Simulation summary

Si(111):F (one F atop each top-layer Si atom) at an added F coverage of 10.4 per nm², A = 1.15 nm² per surface cell
functional: r²SCAN+rVV10
remark: a rebuilt layer, which a real surface needn't reach; this method missed its lab check on level shifts
valence band edge of the top half of the slab, referenced to the vacuum level: -6.72 eV
lowest unoccupied state in the upper half of the slab, referenced to the vacuum level: -5.42 eV